Computed values

excess fluorine atom in a-TaN, arithmetic mean over the sampled cells, lowest-energy position | r²SCAN (remark: a most stable site has a host atom moved to another place, and a lower one may have been missed; a learned potential made the glass) | CN of F 2.7